Calculated properties

| Compound | System | Method | Remark | Result |
|---|---|---|---|---|
| non-crystalline InGaZnO4 formed by cooling at 3 kelvin per picosecond | In atom (bonded to 6 O; 2.71 Å from the defect) at interstitial H (charge -1; as a hydroxyl; nearest metals Ga at 2.4 Å, Zn at 2.5 Å, Zn at 2.6 Å, In at 2.7 Å and In at 2.8 Å) | HSE06 on r2SCAN geometries | such values missed their lab check, which had only other elements; a learned potential made the glass; metals trap two of the electrons, and in HSE06 such forms are almost never as stable as charge +1; includes a lasting rearrangement of the glass | ¹¹⁵In C_Q 113 MHz |
| amorphous InGaZnO_x (In/Ga/Zn molar ratio 4/2/3) | In atom (bonded to 4 O and 2 H; to 5 O without the defect; 1.86 Å from the defect) at an O vacancy holding two H (charge 0; as two H on metals; the missing O was bonded to 3 In; nearest metals In at 2.0 Å, In at 2.2 Å, In at 2.3 Å, Ga at 3.0 Å and Zn at 3.1 Å) | HSE06 on r2SCAN geometries | such values missed their lab check, which had only other elements; a learned potential made the glass; the sign means little, as η is near 1 | ¹¹⁵In C_Q 143 MHz |
| amorphous In-Ga-Zn oxide (In:Ga:Zn = 2:1:1) | In atom (bonded to 6 O; to 7 O without the defect; 3.62 Å from the defect) at an O vacancy (charge +2; the missing O was bonded to 3 In and 1 Zn; nearest metals In at 2.2 Å, In at 2.2 Å, In at 2.4 Å, Zn at 2.9 Å and In at 3.6 Å) | DFT-r2SCAN | such values missed their lab check, which had only other elements; a learned potential made the glass; includes a lasting rearrangement of the glass; the sign means little, as η is near 1 | ¹¹⁵In C_Q 178 MHz; EFG asymmetry parameter η 0.99 |
| indium gallium oxide (amorphous, 3 In per 1 Ga) | In atom (bonded to 5 O and 1 H; to 6 O without the defect; 1.99 Å from the defect) at an O vacancy holding one H (charge +1; as H on metal; the missing O was bonded to 2 In and 2 Ga; nearest metals Ga at 2.0 Å, In at 2.1 Å, Ga at 2.3 Å, In at 2.7 Å and Ga at 3.3 Å) | DFT-r2SCAN | such values missed their lab check, which had only other elements; a learned potential made the glass | ¹¹⁵In C_Q -170 MHz; EFG asymmetry parameter η 0.29 |
| amorphous InGaZnO_x (In/Ga/Zn molar ratio 5/1/3) | In atom (bonded to 5 O; 3.90 Å from the defect) at an O vacancy (charge +2; the missing O was bonded to 2 In and 1 Zn; nearest metals Zn at 2.2 Å, In at 2.3 Å, In at 2.7 Å, Zn at 3.2 Å and In at 3.3 Å) | DFT-r2SCAN | such values missed their lab check, which had only other elements; a learned potential made the glass | ¹¹⁵In C_Q -167 MHz; EFG asymmetry parameter η 0.58 |
| amorphous In-Zn oxide (In:Zn = 1:3) | In atom (bonded to 6 O; 3.95 Å from the defect) at an O vacancy (charge 0; the missing O was bonded to 2 In and 2 Zn; nearest metals Zn at 1.6 Å, Zn at 1.8 Å, In at 1.9 Å, In at 2.8 Å and Zn at 2.9 Å) | LAK on r2SCAN geometries | such values missed their lab check, which had only other elements; a learned potential made the glass; the sign means little, as η is near 1 | ¹¹⁵In C_Q 161 MHz |
| amorphous In-Zn oxide (In:Zn = 2:1) | In atom (bonded to 6 O; 3.74 Å from the defect) at interstitial H (charge -1; as H on metal; nearest metals In at 1.9 Å, In at 2.1 Å, In at 3.6 Å, In at 3.7 Å and In at 3.8 Å) | HSE06 on r2SCAN geometries | such values missed their lab check, which had only other elements; a learned potential made the glass; usually not the lowest form at this charge; the sign means little, as η is near 1 | ¹¹⁵In C_Q 228 MHz |
| amorphous In-Ga-Zn oxide (In:Ga:Zn = 3:1:2) | In atom (bonded to 5 O at 2.07 to 2.34 Å), defect-free, quenched sample 6 | LAK on r2SCAN geometries | such values missed their lab check, which had only other elements; a learned potential made the glass; the sign means little, as η is near 1 | ¹¹⁵In C_Q 178 MHz |
| amorphous InGaZnO_x (In/Ga/Zn molar ratio 3/1/1) | In atom (bonded to 5 O; 3.64 Å from the defect) at an O vacancy holding one H (charge -1; as H on metal; the missing O was bonded to 2 In and 1 Zn; nearest metals In at 1.6 Å, In at 2.1 Å, In at 2.2 Å, Zn at 2.6 Å and Zn at 3.1 Å) | DFT-r2SCAN | such values missed their lab check, which had only other elements; a learned potential made the glass; it may ionize in a larger cell; metals trap two of the electrons, and in HSE06 such forms are almost never as stable as charge +1 | ¹¹⁵In C_Q 185 MHz; EFG asymmetry parameter η 0.50 |
| glassy In2O3 | In atom (with a share of the trapped electrons; neighbours O at 2.10, 2.16, 2.25 and 2.43 Å; nearest metal In at 2.86 Å; 1.75 Å from the defect) at an O vacancy (charge 0; the missing O was bonded to 3 In; nearest metals In at 1.8 Å, In at 1.8 Å, In at 2.5 Å, In at 3.4 Å and In at 3.7 Å) | DFT-r2SCAN | such values missed their lab check, which had only other elements; a learned potential made the glass | ¹¹⁵In C_Q -250 MHz; EFG asymmetry parameter η 0.66 |
| amorphous InGaZnO_x (In/Ga/Zn molar ratio 5/1/6) | In atom (bonded to 5 O; to 4 O without the defect; 3.22 Å from the defect) at interstitial H (charge -1; as a hydroxyl; nearest metals Zn at 2.4 Å, Ga at 2.5 Å, Zn at 2.6 Å, In at 2.8 Å and In at 3.0 Å) | HSE06 on r2SCAN geometries | such values missed their lab check, which had only other elements; a learned potential made the glass; it may ionize in a larger cell; metals trap two of the electrons, and in HSE06 such forms are almost never as stable as charge +1 | ¹¹⁵In C_Q 209 MHz |
| amorphous InGaZnO_x (In/Ga/Zn molar ratio 2/2/1) | In atom (bonded to 5 O and 1 H; to 6 O without the defect; 1.93 Å from the defect) at interstitial H (charge -1; as H on metal; nearest metals Zn at 1.9 Å, In at 1.9 Å, In at 2.1 Å, In at 3.2 Å and In at 3.3 Å) | DFT-r2SCAN | such values missed their lab check, which had only other elements; a learned potential made the glass; usually not the lowest form at this charge | ¹¹⁵In C_Q -144 MHz; EFG asymmetry parameter η 0.66 |
| indium gallium oxide (amorphous, 1 In per 1 Ga) | In atom (bonded to 7 O; 3.38 Å from the defect) at interstitial H (charge +1; as a hydroxyl; nearest metals In at 2.6 Å, In at 2.7 Å, In at 2.7 Å, In at 3.0 Å and Ga at 3.0 Å) | HSE06 on r2SCAN geometries | such values missed their lab check, which had only other elements; a learned potential made the glass; includes a lasting rearrangement of the glass | ¹¹⁵In C_Q 177 MHz |
| indium gallium oxide (amorphous, 2 In per 1 Ga) | In atom (bonded to 4 O and 1 H; to 6 O without the defect; 1.83 Å from the defect) at interstitial H (charge -1; as H on metal; nearest metals Ga at 1.8 Å, In at 1.8 Å, In at 2.9 Å, Ga at 3.0 Å and Ga at 3.3 Å) | HSE06 on r2SCAN geometries | such values missed their lab check, which had only other elements; a learned potential made the glass; usually not the lowest form at this charge | ¹¹⁵In C_Q -203 MHz |
| amorphous InGaZnO_x (In/Ga/Zn molar ratio 1/3/2) | In atom (bonded to 6 O; 3.77 Å from the defect) at an O vacancy holding one H (charge +1; as H on metal; the missing O was bonded to 1 In and 3 Ga; nearest metals Ga at 1.6 Å, Ga at 2.3 Å, In at 2.4 Å, Ga at 2.5 Å and Ga at 3.1 Å) | HSE06 on r2SCAN geometries | such values missed their lab check, which had only other elements; a learned potential made the glass | ¹¹⁵In C_Q 159 MHz |
| amorphous InGaZnO_x (In/Ga/Zn molar ratio 10/1/1) | In atom (bonded to 6 O; 3.59 Å from the defect) at an O vacancy holding one H (charge +1; as H on metal; the missing O was bonded to 2 In and 1 Ga; nearest metals Ga at 2.0 Å, In at 2.4 Å, In at 2.7 Å, In at 3.1 Å and In at 3.3 Å) | DFT-r2SCAN | such values missed their lab check, which had only other elements; a learned potential made the glass | ¹¹⁵In C_Q -198 MHz; EFG asymmetry parameter η 0.72 |